When Ho5O7Cl [R-3m, rhombohedral] is calculated with r2SCAN, the electronic dielectric constant is 3.91.
We ran r2SCAN on Mn2BiSb [Pmmn, orthorhombic] and found that its density is 7.97 g/cm^3, its energy above the convex hull of competing phases is -2 meV/atom, its cohesive energy Ec is 2.96 eV per atom and its DOS at the Fermi level is 0.41 per eV per atom.
We ran r2SCAN+rVV10 on Cs2GeBrCl3 [Aem2, orthorhombic] and found that its density is 3.56 g/cm^3, its energy above the convex hull of competing phases is 9 meV/atom and its cohesive energy Ec is 3.30 eV per atom.
When BaHgO2 [R-3m] is calculated with HSE06, of the electrons alone, at long wavelengths, the birefringence magnitude is 0.254 and the real part of the refractive index is 1.789.
We ran r2SCAN on ScPd2Be3 [P6/mmm] (remark: the magnetic order is undecided) and found that its magnetic moment per atom is 0.1 μB per atom.
When TiWSi [I4mm] is calculated with r2SCAN, the E_form is -0.3 eV per atom.
We ran HSE06 on Ba3In2WO9 [P-3m1] and found that its E_form is -2.4 eV per atom.
We ran r2SCAN on HfTi2Ru3 [P4/mmm, tetragonal] and found that its density is 10.49 g/cm^3, its energy above the convex hull of competing phases is 27 meV/atom, its cohesive energy Ec is 6.59 eV per atom and its DOS at the Fermi level is 0.22 per eV per atom.
We ran r2SCAN+U on CdNiO2 [R-3m, rhombohedral] and found that its theoretical E_gap is 1.1 eV.
When LiAuC2 [P-6m2, hexagonal] is calculated with r2SCAN, the ν_NQR(⁷Li) is 0.097 MHz and the ⁷Li QCC is 0.194 MHz.
When Ra2LuTaO6 [Fm-3m, cubic] is calculated with a calculation of effective masses (r2SCAN on HSE06's structure, without spin-orbit coupling), the direction-averaged hole mass is 2.15 m₀, the electron density-of-states effective mass is 5.09 m₀, the electron effective mass in the lightest direction is 0.69 m₀, the heaviest principal electron mass is 0.69 m₀, the CB to CB+1 separation ΔE at the CBM k-point is 1.16 eV and the DOS effective mass md* for holes is 5.97 m₀.
We ran r2SCAN+rVV10 on SrMgNiH4 [P213, cubic] and found that its E_form is -0.5 eV per atom.
We ran r2SCAN on MgGa2N2 [R-3m, rhombohedral] and found that its effective mass of electrons is 0.40 m₀.
We ran PBEsol on CaAu5 [P6/mmm, hexagonal] and found that its density is 14.10 g/cm^3 and its DOS at the Fermi level is 0.30 per eV per atom.
We ran r2SCAN on BaMgF4 [Cmc21, orthorhombic] and found that its E_form is -4.0 eV per atom.
When Sb3AsO6 [P21, monoclinic] is calculated with r2SCAN+rVV10, the mean atomic volume is 17 Å³/atom.